Simulation summary

RhPdO2 [R-3m], -2% uniaxial strain along [11-20] by rev-vdW-DF2 => density of states within about 0.2 eV of the Fermi level 0.172 states/eV per atom, mean Fermi velocity 5.123 10⁵ m/s
Ga3Al2N3P2 [R3m], on the lattice of Ga3Al2N3As2 by hybrid DFT (HSE06) => density of states within about 0.2 eV of the Fermi level 0.041 states/eV per atom
ZrIrRhIn [I-4m2] by hybrid DFT (HSE06) => density of states within about 0.2 eV of the Fermi level 0.205 states/eV per atom, mean Fermi velocity 8.982 10⁵ m/s
La2GaAl2Ge [P-6m2], +1% biaxial strain in the (0001) plane, other dimensions held by HISS+SOC => density of states within about 0.2 eV of the Fermi level 0.353 states/eV per atom, energy relative to the unstrained cell 3.285 meV/atom, mean in-plane stress, positive in tension 2.129 GPa
CuNiSn [P4/nmm] by DFT-LDA => density of states within about 0.2 eV of the Fermi level 0.580 states/eV per atom
Mo2AsP [Pmn21] by DFT (PBEsol) => density of states within about 0.2 eV of the Fermi level 0.531 states/eV per atom, shear modulus (Hill average) 107.1 GPa, Young's modulus (Hill average) 273.6 GPa, Poisson's ratio (Hill average) 0.277, longitudinal speed of sound in a polycrystal 6.494 km/s, transverse speed of sound in a polycrystal 3.607 km/s
Ti2Ta3WC3 [P3m1] by DFT (PBEsol) => density of states within about 0.2 eV of the Fermi level 0.650 states/eV per atom
TiPtCu4 [F-43m] by hybrid DFT (HSE06) => density of states within about 0.2 eV of the Fermi level 0.246 states/eV per atom
Hf2Ta2C3N [Pmmm] by r²SCAN+SOC => density of states within about 0.2 eV of the Fermi level 0.209 states/eV per atom
HfTaNbC2 [Imm2], +2% biaxial strain in the (001) plane, other dimensions held by DFT (r2SCAN) => density of states within about 0.2 eV of the Fermi level 0.310 states/eV per atom, energy relative to the unstrained cell 19.96 meV/atom, mean in-plane stress, positive in tension 11.00 GPa
PtNbSe4 [P2/m] by DFT-LDA => density of states within about 0.2 eV of the Fermi level 0.568 states/eV per atom
Ge2SSeTe2 [Imm2] by DFT (PBEsol) => density of states within about 0.2 eV of the Fermi level 0.549 states/eV per atom
MnCo2Ga3 [P4/mmm], -2.4% biaxial strain in the (110) plane by r²SCAN+rVV10 => density of states within about 0.2 eV of the Fermi level 0.367 states/eV per atom, spin polarisation near the Fermi level -16.05 %, largest spin moment on one atom 3.080 μB, energy relative to the unstrained cell 12.79 meV/atom, mean in-plane stress, positive in tension -7.353 GPa
B4N2PAs [P3m1], at 3 GPa by DFT (r2SCAN) => density of states within about 0.2 eV of the Fermi level 0.049 states/eV per atom
YbIn2Sb2 [P-3m1], on the lattice of YbCd2Sb2 by hybrid DFT (HSE06) => density of states within about 0.2 eV of the Fermi level 0.345 states/eV per atom
ScAgSn [F-43m] by DFT-LDA => density of states within about 0.2 eV of the Fermi level 0.138 states/eV per atom
Ni2PtPd [P4/mmm] by hybrid DFT (HSE06) => density of states within about 0.2 eV of the Fermi level 0.347 states/eV per atom, spin polarisation near the Fermi level -45.56 %, largest spin moment on one atom 1.290 μB
VRuAuZn [F-43m] by optB88-vdW => density of states within about 0.2 eV of the Fermi level 1.073 states/eV per atom, mean Fermi velocity 2.394 10⁵ m/s, spin polarisation near the Fermi level 37.96 %, largest spin moment on one atom 1.409 μB
TaNbCN [Imm2] by LDA+SOC => density of states within about 0.2 eV of the Fermi level 0.584 states/eV per atom, mean Fermi velocity 3.134 10⁵ m/s
CuNbAl2 [P4/mmm] by DFT (r2SCAN) => density of states within about 0.2 eV of the Fermi level 0.258 states/eV per atom, mean Fermi velocity 6.062 10⁵ m/s, Drude plasma energy (mean over directions) 4.760 eV, Drude plasma energy (in the basal plane) 4.734 eV, Drude plasma energy (along c) 4.812 eV, resistivity times mean free path, ρλ (mean over directions) 17.12 10⁻¹⁶ Ω m²
V2Ru [I4/mmm] by rMS-RPBEl => density of states within about 0.2 eV of the Fermi level 0.710 states/eV per atom, mean Fermi velocity 4.203 10⁵ m/s
PdGe2TeS4Se [P1], on the lattice of PdPt2TeS4Se by DFT (r2SCAN) => density of states within about 0.2 eV of the Fermi level 0.167 states/eV per atom
Cs2LiCdF6 [I4/mmm] by DFT (r2SCAN) (remark: doubtful: the average over energy may be far from the value at the Fermi level itself, and can even change the other way) => density of states within about 0.2 eV of the Fermi level 0.803 states/eV per atom
Fe2PtPd [P4/mmm] by DFT (r2SCAN) => density of states within about 0.2 eV of the Fermi level 0.608 states/eV per atom, mean Fermi velocity 4.747 10⁵ m/s, spin polarisation near the Fermi level -60.75 %, largest spin moment on one atom 3.281 μB
Nb3Mo3NiAl [Pmm2] by DFT (PBEsol) => density of states within about 0.2 eV of the Fermi level 1.202 states/eV per atom, shear modulus (Hill average) 88.82 GPa, Young's modulus (Hill average) 234.1 GPa, Poisson's ratio (Hill average) 0.318, longitudinal speed of sound in a polycrystal 6.154 km/s, transverse speed of sound in a polycrystal 3.181 km/s
GaB3As3Sb [Cm] by DFT (PBEsol) => density of states within about 0.2 eV of the Fermi level 0.148 states/eV per atom, shear modulus (Hill average) 56.17 GPa, Young's modulus (Hill average) 141.9 GPa, Poisson's ratio (Hill average) 0.263, Vickers hardness (empirical estimate) 8.482 GPa, longitudinal speed of sound in a polycrystal 5.583 km/s
RuCu3 [P-6m2] by DFT (r2SCAN) => density of states within about 0.2 eV of the Fermi level 0.717 states/eV per atom, Drude plasma energy (mean over directions) 6.746 eV, Drude plasma energy (in the basal plane) 7.372 eV, Drude plasma energy (along c) 5.276 eV, resistivity times mean free path, ρλ (mean over directions) 6.636 10⁻¹⁶ Ω m², resistivity times mean free path, ρλ (in the basal plane) 5.376 10⁻¹⁶ Ω m²
HgHf2Ti [P4/mmm] by DFT (r2SCAN) (remark: doubtful) => density of states within about 0.2 eV of the Fermi level 0.992 states/eV per atom
silver indium sulfide [R3m] by DFT (PBEsol) => density of states within about 0.2 eV of the Fermi level 0.172 states/eV per atom, mean Fermi velocity 2.753 10⁵ m/s
Zr2Pd [I4/mmm], on the lattice of Ti2Pd by r²SCAN-L => density of states within about 0.2 eV of the Fermi level 0.616 states/eV per atom, mean Fermi velocity 4.409 10⁵ m/s
ScZrTe [P4/nmm] by HISS => density of states within about 0.2 eV of the Fermi level 0.514 states/eV per atom
PbGe3 [I-42d] by r²SCAN+rVV10+SOC => density of states within about 0.2 eV of the Fermi level 0.049 states/eV per atom